Calculated properties

L12 VRh3, (111) surface, 4.3 Å thick; r2SCAN+D3(BJ); work function: 4.97 eV
LaNi2Zn5 (Immm), (010) surface, 10.8 Å thick; DFT-PBEsol; density of states within about 0.2 eV of the Fermi level: 0.511 states/eV per atom
BaSrCuAsO (Pm); DFT-HSE06; bulk modulus: 56 GPa
Fe3As (P63/mmc), (10-10) surface, 4.3 Å film; HSE03 (remark: doubtful: it includes the strain energy of another functional's geometry); surface energy: 0.78 J/m²
Mg2Zn5O7 (Immm), Cu substituting for Zn (site 2 of 3), 20% Cu; DFT-PBEsol; calculated widest gap near the Fermi level: 0.352 eV; calculated gap between filled and empty levels: 0.000 eV
mu-Ta6Fe7, (10-11) surface, 4.1 Å thick; DFT-r2SCAN; calculated band gap: 0.00 eV
TiIr2Co3Al2 (P-4m2), neutral cobalt monovacancy (VCo) (14-fold site), 32-atom simulation cell; DFT-r2SCAN; density of states within about 0.4 eV of the Fermi level: 0.428 states/eV per atom; spin polarisation near the Fermi level: -17.34 %; largest spin moment on one atom: 2.227 μB
Pt4SSe4Te3 (Pm), nanosheet, 2 monolayers; HSE06+D3(BJ); density of states within about 0.2 eV of the Fermi level: 0.166 states/eV per atom
WCl4 (tungsten tetrachloride) (C2/m), neutral chlorine self-interstitial (Cl(i)), Cl-rich environment, 40 atoms per supercell; PET-OMat-S (machine-learned potential) (remark: doubtful: it includes the strain energy of another functional's geometry); defect formation energy: 1.12 eV
NiZrGeAs (P4/nmm), Al substituting for Ni, 1 in 8; BEEF-vdW (remark: doubtful: it includes the strain energy of another functional's geometry); substitution energy: -0.01 eV
Pt3Te8 (R-3), neutral tellurium monovacancy (VTe) (2-fold site), 33-atom simulation cell; optB88-vdW; density of states within about 0.4 eV of the Fermi level: 0.504 states/eV per atom
ordered Si0.875Ge0.125 (Cm); DFT-r2SCAN; volume: 20.4 Å³ per atom
ScRu2Ga2 (P4/mbm), (100) surface, 10.6 Å thick; r2SCAN+SOC; density of states within about 0.2 eV of the Fermi level: 0.487 states/eV per atom
Hf2RuSi2 (P4/mbm), neutral ruthenium on the silicon site (RuSi), 30-atom supercell, referenced to the pure elements; DFT-PBEsol; defect formation energy: 2.46 eV
La2AgCu3Al4 (P-4m2), neutral aluminum monovacancy (VAl) (site 3 of 3), 30-atom supercell, referenced to the pure elements; DFT-HSE06 (remark: doubtful: it includes the strain energy of another functional's geometry); defect formation energy: 1.42 eV
Mo3S2Se4 (Cm); r2SCAN+D3(BJ); energy of formation: -0.85 eV per atom